Computed values

perovskite-type SrTiO$_3$ (Cm phase, (110) film biaxially strained by -0.5%, pseudocubic setting with a ≤ b) was studied in PBEsol on r²SCAN+rVV10 geometries (remark: not checked against measurements; its symmetry isn't settled), where its a-axis Born effective charge averaged over the O atoms equals -3.26 e, its average Born effective charge of O along the b axis equals -3.26 e and its avg. O Born effective charge (BEC, cc component) equals -3.28 e. Within PBEsol on r²SCAN+rVV10 geometries, an anatase cell of 12 TiO$_2$ units in which aluminum replaces 4 of the titanium atoms and 2 oxygen atoms are missing (single SQS, zero stress, space group P1, ideal anatase axes with a ≤ b) (remark: not checked against measurements) is found to have an a-axis Born effective charge averaged over the O atoms of -2.47 e, an average Born effective charge of O along the b axis of -2.17 e and an avg. O Born effective charge (BEC, cc component) of -2.39 e. rutile TiO2 with 2 Al for Ti and 1 O vacancy in 16 formula units (lowest arrangement found, (110) film at -2% biaxial strain, space group Fmm2, the ideal rutile cell's axes a ≤ b) was studied in PBEsol on r²SCAN+rVV10 geometries (remark: not checked against measurements; the rutile cell can't hold a distortion that may lower it; for one orientation of the dopants), where its a-axis Born effective charge averaged over the O atoms equals -2.66 e, its average Born effective charge of O along the b axis equals -2.66 e and its avg. O Born effective charge (BEC, cc component) equals -3.36 e. Within PBEsol on r²SCAN+rVV10 geometries, a periodic stack of TiO$_2$ and ZrO$_2$ (100) layers sharing one rutile lattice (5/1 cation-plane sequence, zero-stress P2 structure, undistorted rutile reference frame) (remark: not checked against measurements; the rutile cell can't hold a distortion that may lower it) is found to have an a-axis Born effective charge averaged over the O atoms of -3.08 e, an average Born effective charge of O along the b axis of -3.10 e and an avg. O Born effective charge (BEC, cc component) of -3.61 e. Within PBEsol on r²SCAN+rVV10 geometries, RP-structured Ba$_4$Sn$_3$O$_{10}$ (fully relaxed, space group I4/mmm, axes of the ideal Ruddlesden-Popper cell with a ≤ b) (remark: not checked against measurements) is found to have an a-axis Born effective charge averaged over the O atoms of -2.41 e, an average Born effective charge of O along the b axis of -2.41 e and an avg. O Born effective charge (BEC, cc component) of -2.37 e. Within PBEsol on r²SCAN+rVV10 geometries, perovskite-type KNbO$_3$ (coherent (001) layer, biaxial misfit strain u$_m$ = +3%, Amm2 phase, pseudo-cubic axes ordered a ≤ b) (remark: not checked against measurements) is found to have an a-axis Born effective charge averaged over the O atoms of -2.57 e, an average Born effective charge of O along the b axis of -2.57 e and an avg. O Born effective charge (BEC, cc component) of -3.21 e. perovskite-type LaScO$_3$ ((001) film, biaxial ε$_∥$ = 0%, SG Pnma, pc axes a ≤ b) was studied in PBEsol on r²SCAN+rVV10 geometries (remark: not checked against measurements), where its a-axis Born effective charge averaged over the O atoms equals -2.79 e, its average Born effective charge of O along the b axis equals -2.67 e and its avg. O Born effective charge (BEC, cc component) equals -2.79 e. Within PBEsol on r²SCAN+rVV10 geometries, TiO$_2$ in the rutile structure with Sn occupying 1 of the Ti sites in 8 formula units (stress-free, space group C2/m, the ideal rutile cell's axes a ≤ b) (remark: not checked against measurements) is found to have an a-axis Born effective charge averaged over the O atoms of -2.95 e, an average Born effective charge of O along the b axis of -2.95 e and an avg. O Born effective charge (BEC, cc component) of -3.56 e.